Computed values

Calculations on Au₄Pt₄Zr (space group I4/mmm) with r2SCAN-L yield a DOS within ~0.4 eV of E_F of 0.322 states/eV per atom. Calculations on a neutral W-on-Mo antisite (WMo) (site 2 of 2) in Mo₂S₈TaW (space group Pm) (24-atom supercell) with rev-vdW-DF2 yield a DOS within ~0.4 eV of E_F of 0.243 states/eV per atom. Calculations on an Al-for-Sn substitution (AlSn) in Si₇Sn (space group P2₁/m) (1 in every 8 substituted) with GFN1-xTB (tight binding) yield a DOS within ~0.4 eV of E_F of 0.143 states/eV per atom. With HSE06, we obtain for PtIn6 (space group P4/mmm) a DOS within ~0.4 eV of E_F of 0.419 states/eV per atom. Calculations on Ag₂Al (space group P2/m) with r2SCAN yield a DOS within ~0.4 eV of E_F of 0.226 states/eV per atom. With PBEsol, we obtain for FeMn₃Ni₉Pd₂ (space group Imm2) a DOS within ~0.4 eV of E_F of 1.227 states/eV per atom, a DOS spin polarization near E_F of -7.74 %, a largest local spin magnetic moment μ_spin of 3.154 Bohr magnetons and a formation energy referenced to the Imm2 phases of FeMnNi₃ and PdMnNi₃ of -8.895 meV per atom. With LDA, we obtain for L12 FePt₃ (remark: not the ground state) a DOS within ~0.4 eV of E_F of 1.119 states/eV per atom, a DOS spin polarization near E_F of -39.29 % and a largest local spin magnetic moment μ_spin of 3.125 Bohr magnetons. When it is measured, the ordered moment is 3.3 μB (Cu3Au type, for Fe, 0 K, saturation moment). With HSE06, we obtain for a La-for-Y substitution (LaY) in tetragonal yttrium dicarbide (1 in every 8 substituted) a DOS within ~0.4 eV of E_F of 0.227 states/eV per atom.